DFT results

- monoclinic cobalt monogermanide: LDA shortest interatomic distance involving Co 2.324 Å